First-principles data

L12 Pt3In / LDA / wavenumber of the lowest-lying optical phonon at the Brillouin zone centre (negative if imaginary) 108.0 1/cm
WMoIrAl (Pmmm) / r²SCAN (remark: doubtful) / mean Fermi velocity ⟨v_F⟩ 3.827 10⁵ m/s